Calculations on ZrN (P63/mmc) with rev-vdW-DF2 yield a lowest ω_opt(Γ) (< 0 if imaginary) of 176.0 cm⁻¹.
With PBEsol+U, we obtain for B1 MgO a highest Gamma-point phonon wavenumber of the calculated cell of 551.2 cm⁻¹.
Calculations on rhombohedral Na3AgO2 (R-3m, rhombohedral) with AM05 yield an E_form of -0.88 eV per atom.
Calculations on orthorhombic NbZrC2 (Pmmn, orthorhombic) with TPSS yield a density of electronic states g(E) within roughly 0.2 eV on either side of the Fermi level of 0.321 states/eV per atom.
Calculations on monoclinic Sn2Ni3Sb2 (C2/m, monoclinic) with optB88-vdW yield a density of electronic states g(E) within roughly 0.2 eV on either side of the Fermi level of 0.459 states/eV per atom.
With SevenNet-0 (machine-learned potential), we obtain for trigonal SnTlRbF6 (P3m1, trigonal) a Voigt–Reuss–Hill shear modulus of 7.98 GPa, a Young's modulus (Voigt–Reuss–Hill average) of 21.38 GPa, a C11 of 36.98 GPa, a C12 of 20.35 GPa, a C13 of 14.88 GPa and a C33 of 29.02 GPa.
Calculations on rutile GeO2 (+0.5% (001) biaxial strain) with GGA-PBEsol yield an effective mass of electrons of 0.23 m0.
With GGA-PBEsol, we obtain for Sc2CoZn4Pb4 (Pmm2) a computed band gap of 0.00 eV.
Calculations on Ba2OI2 (Ibam) with DFT-LDA yield a lowest ω_opt(Γ) (< 0 if imaginary) of 52.03 cm⁻¹.
With MACE-MPA-0 (machine-learned potential), we obtain for monoclinic Ni3PtSiGe3 (Pm, monoclinic) (-2% (001) biaxial strain) an E_strain of 7.251 meV/atom and an average in-plane stress (tensile positive) of -4.180 GPa.
Calculations on monoclinic Fe2NiK4O6 (C2/m, monoclinic) with PBE+U yield a unit cell dimension a of 9.140 Å, a b-axis lattice constant of 6.226 Å, a unit-cell parameter c of 8.013 Å and a conventional unit cell angle β of 90.80 °.
With GGA-PBE, we obtain for rhombohedral AlYO3 (R-3c, rhombohedral) a lowest ω_opt(Γ) (< 0 if imaginary) of 25.56 cm⁻¹.
Calculations on orthorhombic RhFe2Ta3 (Cmmm, orthorhombic) with GGA-PBE yield an average volume per atom of 15.1 Å3/atom.
With DFT-LDA, we obtain for hexagonal CuNi (P-6m2, hexagonal) an E_form of 0.01 eV per atom.
With DFT-LDA, we obtain for CdSiN2 (R3m) (+1% biaxial strain in the (0001) plane) an E_strain of 1.500 meV/atom and an average in-plane stress (tensile positive) of 2.776 GPa.
With GGA-PBE, we obtain for rhombohedral ordered In0.6Ga0.4As0.4Sb0.6 (R3m, rhombohedral) an E_form of -0.12 eV per atom.
With PBE+D3(BJ), we obtain for tetragonal ZrBaO2I2 (P4mm, tetragonal) an effective mass of electrons of 0.68 m0.
With GFN1-xTB (tight binding), we obtain for monoclinic ordered Si0.5Ge0.5 (Cm, monoclinic) (uniaxial [100] strain of -3%) an average volume per atom of 22.9 Å3/atom.
With SevenNet-0 (machine-learned potential), we obtain for tetragonal HfZr2Ba3O9 (P4/mmm, tetragonal) a lowest ω_opt(Γ) (< 0 if imaginary) of 62.22 cm⁻¹.
Calculations on tetragonal Al7SrBaGe (P4mm, tetragonal) with PET-OMat-S (machine-learned potential) yield an average volume per atom of 22.9 Å3/atom.
With PET-OMat-S (machine-learned potential), we obtain for cubic SnRbBr3 (Pm-3m, cubic) (under an applied pressure of 2 GPa) a bulk modulus B of 27 GPa.
With GGA-PBE, we obtain for orthorhombic NbHf3O8 (Pmm2, orthorhombic) (uniaxial [001] strain of -1.5%) an E_strain of 2.244 meV/atom and a stress along the uniaxial loading direction (positive for tension) of -3.953 GPa.
Calculations on monoclinic NbLaO4 (P21/c, monoclinic) with GGA-PBE yield a mean La-site bond distance (CN = 6) of 2.433 Å.
With RPBE, we obtain for α-Si3N4 an effective mass of electrons of 0.70 m0. When Si3N4 (amorphous) is measured, the electron mass is 0.5 m_e (film, approximate value).
Calculations on Sr2CuWS6 (Fm-3m) with GGA-PBE yield an average volume per atom of 21.7 Å3/atom.
Calculations on trigonal Al2V3Ti3C4 (P-3m1, trigonal) with GGA-PBE yield a density of electronic states g(E) within roughly 0.4 eV on either side of the Fermi level of 0.389 states/eV per atom.
Calculations on Cd4Hg3SeTe6 (R3m) with Stillinger-Weber (force field) (remark: without LO-TO splitting) yield an ω_max(Γ) of 233 cm⁻¹.
With DFT-LDA, we obtain for hexagonal MoSSe (P-6m2, hexagonal) a hole effective mass m_h* harmonically averaged over directions of 0.810 m0.
With SevenNet-0 (machine-learned potential), we obtain for trigonal NiCoMoSi6 (P3m1, trigonal) a C44 of 43.95 GPa.
Calculations on cubic ordered Mg0.75Cd0.25 (Pm-3m, cubic) with GGA-PBEsol yield a unit cell dimension a of 4.403 Å, a ρ_calc of 3.605 g/cm³, an average nearest-neighbor distance ⟨d_NN⟩ of 3.114 Å, a shortest Mg–neighbor distance in the first coordination shell of 3.114 Å and a distance from Mg to its farthest first-shell neighbor of 3.114 Å.
Calculations on orthorhombic ordered Sr0.5Ca0.5ZrO3 (Cmmm, orthorhombic) with SevenNet-0+D3(BJ) (machine-learned potential) yield a Debye temperature from elastic wave velocities of 581.3 K.
With PBE+D3(BJ), we obtain for w-BN (P63mc, hexagonal) (uniaxial [0001] strain of +0.5%) a static dielectric constant κ of 6.8. Measurements on unstrained BN (phase not stated) find a static permittivity of 4 (ceramic, 298 to 373 K, at 10 MHz).